Simulation summary

formula; space group; system; method; remark; result
second transition state in the aqueous cleavage of the Si-O bond of SiH2(GeH3)-OH (a cluster model of SiGe) by OH⁻; -; "3 further explicit waters, etchant at 1 mol/L, associative path; at this point: Si-O breaks and H transfer"; ωB97M-V/SMD//B3LYP-D4; -; "WBI(Si–O_leaving) 0.10; partial charge on the central Si from IAO population analysis 0.91 e; net atomic charge of the leaving O from IAO population analysis -0.94 e"
reaction AlH3(N(CH3)3)* → AlH3* + N(CH3)3* on Al-terminated Al3Ta(110) precovered with 5.7 I per nm²; -; A = 1.4 nm²; optB88-vdW//rev-vdW-DF2; "the same calculation in rev-vdW-DF2 missed its lab check on clean surfaces' barriers; the layer rearranges into a higher form than its reference, and a lower one may exist; an adsorbed state may be short-lived; the surface itself rearranges; only an estimate, as no saddle converged"; activation barrier relative to the adsorbed reactant 1.25 eV
the aqueous conversion of [Ce(C2O4)3(H2O)2]³⁻ (distorted dodecahedral, doublet, ligand bound by 6 carboxyl O) to [Ce(C2O4)3(H2O)]³⁻ (capped octahedral, doublet, ligand bound by 6 carboxyl O); -; "balanced by liquid water; ligand, in any protonation state: oxalate"; LC-ωPBE-D3(BJ)/SMD//B3LYP-D4 with no outer waters; not checked against measurements; standard Gibbs energy change at 25 °C 2.5 kJ/mol
clean m-HfO₂(-111); -; one impact of a neutral 50 eV Xe atom, θ = 0°, aim point 0.1 Å from the topmost Hf atom, impact parameters 1.69 Å to O at the top and 0.10 Å to Hf at 0.9 Å below the top, T = 0 K; r2SCAN molecular dynamics; one trajectory, not a mean; "final kinetic energy of the remaining atoms after 484 fs 13.45 eV; ΔPE at the last time step (484 fs) 15.22 eV; energy extracted by the damping forces emulating the rest of the solid over the whole 484 fs run 18.31 eV"
[Hg(C₂H₈N₂)₂]2+ cation in aqueous media; -; "roughly tetrahedral, singlet, ligand bound by 4 amine N; ligand, in any protonation state: ethylenediamine"; ωB97M-V/SMD//B3LYP-D4 with no outer waters; -; "ε_HOMO -10.233 eV; ε_LUMO (orbital may be diffuse) 0.367 eV; solvation energy from a continuum solvent model -769.8 kJ/mol; total dipole moment (COM origin) 0.09 D"
amorphous 1:4:1 indium-gallium-zinc oxide; -; O atom (bonded to 2 Ga and 1 Zn at 1.83 to 1.90 Å), non-defective cell, melt-quench realization 6; r²SCAN; "such values missed their lab check; a learned potential made the glass"; "nuclear quadrupole coupling constant C_Q of ¹⁷O 5.02 MHz; electric field gradient asymmetry parameter 0.61"
Nb(110) (clean surface); -; ordered monolayer of the carboxylic acid C5H10O2 (R-COOH → RCOO* + ½ H2, R = butyl), molecules packed at 5.21 per nm², 2 to a cell; optB88-vdW on rev-vdW-DF2 geometries; "this kind of calculation missed its lab check; such changes were mostly too negative; noisy by about 0.05 eV; a carboxylate has bent over, and binds through its carbon too"; WF shift vs. uncoated substrate -1.09 eV
amorphous SiO₂ surface with 4.1 OH groups per square nanometer; -; "reaction O-H* + O-InCl2* → (O)2InCl* + HCl (later ligand exchange; following O-H* + InCl3 → O-InCl2* + HCl; the grafted In is bonded to one O and one OH of the surface), simulation cell of area 1.45 nm²"; r2SCAN+rVV10; "one patch of a glass that a learned potential made; the saddle may be that of another motion"; zero-point correction to the activation barrier -0.11 eV
hydroxylated α-Al2O3(0001), with 15.3 bridging OH per nm²; -; "reaction O-H* + (O)2Zr(C5H5)(NMe2)* → (O)3Zr(C5H5)* + HNMe2 (later ligand exchange; following O-H* + ZrCp(NMe2)3 → O-Zr(C5H5)(NMe2)2* + HNMe2 and then O-H* + O-Zr(C5H5)(NMe2)2* → (O)2Zr(C5H5)(NMe2)* + HNMe2; the grafted Zr is bonded to three O of the surface), 1.37 nm² cell"; HSE06-D3(BJ)//r2SCAN+rVV10; "not checked against measurements; the proton has already passed before the step; the starting fragment isn't quite the equation's"; "energy of the separated products relative to the initial state 1.08 eV; energy of reaction to the adsorbed products, without desorption 0.62 eV; E_des of the gas-phase product 0.46 eV"
gaseous SiMe2(CF3); -; name: dimethyl(trifluoromethyl)silicon; binary-encounter-Bethe (BEB) theory on G0W0 levels//ωB97X-D3(BJ); not checked against measurements; "total electron impact ionisation cross-section at 10 eV 0.160 Å²; total electron impact ionisation cross-section at 12 eV 0.414 Å²; total electron impact ionisation cross-section at 15 eV 1.21 Å²; total electron impact ionisation cross-section at 20 eV 3.87 Å²; total electron impact ionisation cross-section at 30 eV 8.43 Å²; total electron impact ionisation cross-section at 50 eV 12.6 Å²"
intact Si–Si bond near the interface between SiO₂ and relaxed Si₀.₇₅Ge₀.₂₅(001); -; 0.5 Å into the Si0.75Ge0.25 from interface 1, at a site bonded to 1 Ge + 1 O + 2 Si, Fermi level at the VBM of Si0.75Ge0.25; HSE; "one site in one model; not checked against measurements"; formation energy from the neutral site as built, charge 0 0.00 eV
baddeleyite (O₂Zr); -; O interstitial (Oᵢ), net magnetization 0 μB (q = +2), 1 μB (q = +1); HISS; "a lower electronic state was found; one charge is never the lowest (negative U); the carrier changes its orbital on the way; the host also self-traps holes; such barriers missed their lab check, and real ones can be far lower"; "classical activation energy for hole capture at charge +1, from the CC diagram 0.18 eV; non-radiative hole-capture barrier by Marcus theory, starting from charge state +1 0.24 eV"
clean InAs(001) β2(2×4); -; "reaction Si2H6(g) → SiH3* + SiH3* (dissociative adsorption; SiH3 goes to the In atom and SiH3 to the As atom) at a threefold atom at the trench's edge and the dimer atom that it bears (bare In and bare As), surface supercell of 2.96 nm²"; RPBE//r2SCAN+rVV10; r2SCAN+rVV10 missed its lab check on barriers; "activation energy from the adsorbed state 1.29 eV; ΔE‡ measured from the infinitely separated reactants 1.62 eV; effective energy barrier (largest climb from any state to any later state on the path) 1.62 eV"
amorphous 10:1:1 indium-gallium-zinc oxide; -; Ga atom (bonded to 4 O at 1.84 to 1.91 Å), non-defective cell, melt-quench realization 7; r²SCAN; "such values missed their lab check; a learned potential made the glass; the sign means little, as η is near 1"; "gallium-71 quadrupolar coupling C_Q -12.8 MHz; electric field gradient asymmetry parameter 0.93"
bare (111)-oriented Rh; -; band of the symmetric Mo-O stretch of O bonded to Mo and Rh (one mode per cell) at the reacting site before the step MoO2Cl* → MoO2* + Cl* (earlier: MoO2Cl2 dissociates at its bond to Cl), simulation cell of 1.0 nm²; GGA-PBEsol; such values missed their lab check in r2SCAN+rVV10; wave number (harmonic) 808 1/cm
ZrO₂ (Pca2₁) doped with Ce at 12.5% of the cation sublattice; -; Zr₂₈Ce₄O₆₄ SQS (one configuration), (001) film strained biaxially by +2%, collective polarization reversal with role reversal of polar and spacer layers; r2SCAN+rVV10; "not checked against measurements; the path passes a structure below both polar states"; energy barrier to polarisation reversal, ΔE_b 16.1 meV per formula unit
Al_Si substitutional defect near the SiO₂/Al₀.₂₅Ga₀.₇₅N interface, polar-face model; -; amorphous SiO₂ on Al₀.₂₅Ga₀.₇₅N(000-1) (N face), interface no. 2, 3.8 Å from the interface into the SiO₂, site with 4 O nearest neighbours; HISS; "one site in one model; the same calculation in HSE06 missed its lab check"; ε(0/-1) − E_VBM, Al₀.₂₅Ga₀.₇₅N 0.64 eV
bare Al(111); -; ordered monolayer of the sulfonic acid C18H38O3S (R-SO3H → RSO3* + ½ H2, R = octadecyl), 4.84 molecules per nm², 1 per cell; r2SCAN+rVV10 on rev-vdW-DF2 geometries; "this kind of calculation missed its lab check; such changes were mostly too negative; a thicker slab binds a little more weakly"; WF shift vs. uncoated substrate -2.06 eV
the reaction SiCl3I* → SiCl3* + I* on Ni/Si-terminated NiSi(010) (axes b < a < c); -; -; r2SCAN+rVV10//rev-vdW-DF2; the same calculation in rev-vdW-DF2 missed its lab check; "activation barrier relative to the adsorbed reactant 0.32 eV; transition-state energy relative to the gas-phase reactant -0.36 eV"
a-InZnO (In:Zn = 2:1); -; "O atom (bonded to 3 In and 1 Zn; 2.77 Å from the defect) at an O vacancy (charge +2; the missing O was bonded to 3 In; nearest metals In at 2.3 Å, In at 2.7 Å, In at 2.8 Å, Zn at 2.9 Å and Zn at 3.0 Å)"; r²SCAN; "such values missed their lab check; a learned potential made the glass; includes a lasting rearrangement of the glass"; "nuclear quadrupole coupling constant C_Q of ¹⁷O 1.77 MHz; electric field gradient asymmetry parameter 0.86"
polar orthorhombic (Pca21) HfO2 with La on 12.5% of the cation sites and compensating vacancies on 3.12% of the O sites, with the dopants filling adjacent cation planes in turn, normal to the polar phase's b axis; -; stress-free, Hf28La4O62 cell, lowest unconstrained path found for polarization reversal in 32 formula units; r2SCAN+rVV10; -; "cell volume per cation at the saddle point 34.64 Å3; calculated band gap E_g (at the transition state) 4.0 eV"
beta-N₄Si₃; P6₃/m, hexagonal; Ge–Ge defect pair (Ge_Si–Ge_Si), spin-polarized, total moment 1 μB at charge state -1 and 0 μB at charge state -2, not the lowest-energy structure but a metastable one at charge state -1; r²SCAN; "it has rearranged away from the named sites; one charge is never the lowest (negative U); such values missed their lab check"; "emission FWHM at 0 K for electron capture in charge state -1 0.57 eV; emission bandwidth at 0 K for hole capture by a center of charge -2 0.47 eV"
C-type O₃Y₂; -; Bi substitutional on Y (Bi_Y), charge -1, spin 1/2, on the Y site with 6 O at a mean 2.28 Å, about C3 symmetry, nucleus: O with 4 Y at 2.25 to 2.33 Å, 4.44 Å from the atom with the most spin, mean of 3 alike; r2SCAN on HSE06 geometries; this charge is never the stable one; "oxygen-17 quadrupole coupling constant (QCC) -0.87 MHz; Voronoi atomic spin population ρ 0.002 electrons"
Si–N bond rupture upon HF attack on the silicon nitride model compound SiF₃-N(SiH₃)₂ in aqueous media; -; 6 extra explicit H2O, [etchant] = 1 M, associative pathway; r2SCAN-D4/SMD//B3LYP-D4; "this method missed its lab check; no saddle was found, so a constrained structure stands in for it"; Gibbs energy of activation for TS1 measured from the separated reactants (Si-F formation and H transfer, 25 °C) 26.1 kJ/mol